Calculated properties

- 4H-SiC, Si-on-C antisite defect adjacent to C-site N, 4H polytype, charge 0, spin 1/2, on the hexagonal site of C and the quasi-cubic site of C, about Cs symmetry, nucleus: C with 4 Si at 1.85 to 1.89 Å, 1.87 Å from the atom with the most spin, mean of 2 alike: r2SCAN on HSE06 geometries (remark: this charge is never the stable one; in a test radical the isotropic part was over 25% off the all-electron value) A_iso(¹³C) 30.0 MHz, axial component b of the carbon-13 hyperfine tensor (A∥ = a + 2b) 2.47 MHz
- C (space group Fd-3m), Ti on C's site, charge +1, spin 1/2, about C1 symmetry, nucleus: C with 3 C at 1.46 to 1.53 Å and 1 Ti at 1.81 Å, 1.81 Å from the atom with the most spin, the higher in isotropic coupling's size of 2 such: HSE06 A_iso(¹³C) 23.9 MHz, axial component b of the carbon-13 hyperfine tensor (A∥ = a + 2b) 25.7 MHz, site spin magnetisation (Voronoi-cell integration) 0.199 electrons, atomic s spin population ρ_s (PAW sphere) 0.008 electrons, local p-channel spin population (PAW-sphere projection) 0.134 electrons
- monoclinic ZrO2, Zr-site Sr adjacent to O-site C, charge +1, spin 1/2, on the O site with 3 Zr at a mean 2.09 Å, about C1 symmetry, nucleus: C with 2 O at 1.35 to 1.44 Å, 3 Zr at 2.43 to 2.77 Å and 1 Sr at 2.54 Å, part of the defect and with the most spin: PBEsol on HSE06 geometries (remark: this charge is never the stable one) A_iso(¹³C) 78.3 MHz, axial component b of the carbon-13 hyperfine tensor (A∥ = a + 2b) 49.5 MHz, site spin magnetisation (Voronoi-cell integration) 0.486 electrons
- quartz (SiO2) (space group P3221, No. 154), O-site S adjacent to Si-site C, charge +1, spin 1/2, about C1 symmetry, nucleus: C with 3 O at 1.28 Å, part of the defect, 2.71 Å from the atom with the most spin: PBEsol on HSE06 geometries A_iso(¹³C) -0.10 MHz, axial component b of the carbon-13 hyperfine tensor (A∥ = a + 2b) 0.54 MHz, site spin magnetisation (Voronoi-cell integration) -0.002 electrons